{"formula": "Ag5BiSe4", "sg": "Immm, no. 71", "xc": "DFT (r2SCAN)", "remark": "has imaginary modes; without LO-TO splitting", "highest optical phonon frequency at Γ [1/cm]": 176}